Calculated properties

Within r²SCAN + SOC, FePd12Cu3 in P4/mmm is found to have a magnetic anisotropy constant of -0.25 MJ/m³ and a magnetic anisotropy energy of -0.36 meV per magnetic atom. Within r²SCAN + SOC, MnCu3Au4 in Pmma is found to have a magnetic anisotropy constant of 0.64 MJ/m³, a magnetic anisotropy energy of 0.48 meV per magnetic atom and a magnetic anisotropy field of 3.8 T. Within r²SCAN + SOC, LaVGe3 in P63/mmc is found to have a magnetic anisotropy constant of 0.055 MJ/m³ and a magnetic anisotropy energy of 0.034 meV per magnetic atom. HfCoSn in P-62m was studied in r²SCAN + SOC, where its magnetic anisotropy constant equals -0.044 MJ/m³ and its magnetic anisotropy energy equals -0.021 meV per magnetic atom. Within r²SCAN + SOC, YCo6Zn6 in Immm is found to have a magnetic anisotropy constant of 0.61 MJ/m³, a magnetic anisotropy energy of 0.11 meV per magnetic atom, a magnetic anisotropy field of 2.7 T, a magnetic hardness parameter of 1.52 and a bound on the energy product of 67 kJ/m³. NbMnFeSn in F-43m was studied in r²SCAN + SOC, where its magnetic anisotropy constant equals 0.059 MJ/m³ and its magnetic anisotropy energy equals 0.011 meV per magnetic atom. ScCo2RhB in P4/mmm was studied in r²SCAN + SOC, where its magnetic anisotropy constant equals -0.81 MJ/m³ and its magnetic anisotropy energy equals -0.16 meV per magnetic atom. MoFe5Pt6 in Immm was studied in r²SCAN + SOC, where its magnetic anisotropy constant equals 1.05 MJ/m³, its magnetic anisotropy energy equals 0.22 meV per magnetic atom, its magnetic anisotropy field equals 2.4 T, its magnetic hardness parameter equals 1.05 and its bound on the energy product equals 236 kJ/m³. Sc8CoCu2 in C2/m was studied in r²SCAN + SOC, where its magnetic anisotropy constant equals 0.0043 MJ/m³ and its magnetic anisotropy energy equals 0.0059 meV per magnetic atom. Within r²SCAN + SOC, NiPd8Ag2 in C2/m is found to have a magnetic anisotropy constant of 0.59 MJ/m³, a magnetic anisotropy energy of 0.61 meV per magnetic atom, a magnetic anisotropy field of 6.5 T, a magnetic hardness parameter of 3.78 and a bound on the energy product of 10 kJ/m³. Ir2CrGa in I4/mmm was studied in r²SCAN + SOC, where its magnetic anisotropy constant equals -2.32 MJ/m³ and its magnetic anisotropy energy equals -0.79 meV per magnetic atom. KRhF6 in R-3 was studied in r²SCAN + SOC, where its magnetic anisotropy constant equals 0.96 MJ/m³ and its magnetic anisotropy energy equals 0.68 meV per magnetic atom. Within r²SCAN + SOC, Sc2MoFe3 in P6_3/mmc is found to have a magnetic anisotropy constant of -0.065 MJ/m³ and a magnetic anisotropy energy of -0.012 meV per magnetic atom. AlVO3 in P2_1/m was studied in r²SCAN + SOC, where its magnetic anisotropy constant equals 0.078 MJ/m³ and its magnetic anisotropy energy equals 0.026 meV per magnetic atom. NiRuRh2 in P4/mmm was studied in r²SCAN + SOC, where its magnetic anisotropy constant equals -0.23 MJ/m³ and its magnetic anisotropy energy equals -0.073 meV per magnetic atom. dibarium ferrite in C2/c was studied in r²SCAN + SOC, where its magnetic anisotropy constant equals 0.070 MJ/m³. Within r²SCAN + SOC, BaCaLa2Co in P4/mmm is found to have a magnetic anisotropy constant of -0.12 MJ/m³ and a magnetic anisotropy energy of -0.14 meV per magnetic atom. MnFe2Sn3 in Cmmm was studied in r²SCAN + SOC, where its magnetic anisotropy constant equals 0.28 MJ/m³, its magnetic anisotropy energy equals 0.065 meV per magnetic atom, its magnetic anisotropy field equals 0.89 T, its magnetic hardness parameter equals 0.75 and its bound on the energy product equals 125 kJ/m³. Within r²SCAN + SOC, Fe3Ga2 in R-3m is found to have a magnetic anisotropy constant of 0.14 MJ/m³, a magnetic anisotropy energy of 0.021 meV per magnetic atom, a magnetic anisotropy field of 0.33 T, a magnetic hardness parameter of 0.38 and a bound on the energy product of 204 kJ/m³. Within r²SCAN + SOC, FeIrAs4 in P2/m is found to have a magnetic anisotropy constant of 1.41 MJ/m³ and a magnetic anisotropy energy of 0.87 meV per magnetic atom. NbFe2Ni in P4/mmm was studied in r²SCAN + SOC, where its magnetic anisotropy constant equals 1.01 MJ/m³, its magnetic anisotropy energy equals 0.16 meV per magnetic atom, its magnetic anisotropy field equals 3.9 T, its magnetic hardness parameter equals 1.72 and its bound on the energy product equals 86 kJ/m³. Within r²SCAN + SOC, NbCoRh2 in P4/mmm is found to have a magnetic anisotropy constant of 0.24 MJ/m³ and a magnetic anisotropy energy of 0.082 meV per magnetic atom. Mn6FeCo5 in Immm was studied in r²SCAN + SOC, where its magnetic anisotropy constant equals 0.028 MJ/m³ and its magnetic anisotropy energy equals 0.0021 meV per magnetic atom. Within r²SCAN + SOC, Sr2MnBr6 in P2_1/c is found to have a magnetic anisotropy constant of 0.0024 MJ/m³ and a magnetic anisotropy energy of 0.0040 meV per magnetic atom. Within r²SCAN + SOC, Ti2Fe3Si4 in Cmce is found to have a magnetic anisotropy constant of 0.63 MJ/m³, a magnetic anisotropy energy of 0.22 meV per magnetic atom, a magnetic anisotropy field of 4.0 T, a magnetic hardness parameter of 2.22 and a bound on the energy product of 32 kJ/m³. CoIr2Te6 in C2/m was studied in r²SCAN + SOC, where its magnetic anisotropy constant equals 0.49 MJ/m³ and its magnetic anisotropy energy equals 0.65 meV per magnetic atom. Ti8V2Fe in C2/m was studied in r²SCAN + SOC, where its magnetic anisotropy constant equals 0.022 MJ/m³ and its magnetic anisotropy energy equals 0.0083 meV per magnetic atom. Fe3Rh2 in R-3m was studied in r²SCAN + SOC, where its magnetic anisotropy constant equals 0.60 MJ/m³, its magnetic anisotropy energy equals 0.082 meV per magnetic atom, its magnetic anisotropy field equals 0.75 T, its magnetic hardness parameter equals 0.43 and its bound on the energy product equals 754 kJ/m³. YMn4Fe8 in I4/mmm was studied in r²SCAN + SOC, where its magnetic anisotropy constant equals -0.066 MJ/m³ and its magnetic anisotropy energy equals -0.0061 meV per magnetic atom. Within r²SCAN + SOC, VFe6Al in P4/mmm is found to have a magnetic anisotropy constant of 0.43 MJ/m³, a magnetic anisotropy energy of 0.037 meV per magnetic atom, a magnetic anisotropy field of 0.70 T, a magnetic hardness parameter of 0.48 and a bound on the energy product of 473 kJ/m³. Within r²SCAN + SOC, Ti10CoSnSb4 in I422 is found to have a magnetic anisotropy constant of -0.15 MJ/m³ and a magnetic anisotropy energy of -0.27 meV per magnetic atom. Within r²SCAN + SOC, V3FeRu4 in R-3m is found to have a magnetic anisotropy constant of 0.30 MJ/m³, a magnetic anisotropy energy of 0.10 meV per magnetic atom, a magnetic anisotropy field of 2.4 T, a magnetic hardness parameter of 1.92 and a bound on the energy product of 20 kJ/m³.